Computed values

At the HISS level, a (11-20) slab of V3PO7 (~8 Å thick, indexed on the ordered crystal's axes, outermost V replaced by Mn) shows a net spin moment of 0.73 Bohr magnetons per atom.
At the PET-OMat-S (machine-learned potential) level, Rh21NiPt2 (space group Immm) shows a polycrystalline shear wave velocity of 3.233 km s⁻¹ and a Debye temperature from elastic wave velocities of 443.6 K.
According to r2SCAN, Ru5RhPt2 (space group P3m1) has an atomic volume of 14.0 Å³/atom.
At the r2SCAN level, a (010) slab of CdGeN2 (~14 Å thick, indexed on the ordered crystal's axes, outermost Cd replaced by Mg) shows an ionization potential (IP) of 5.71 eV.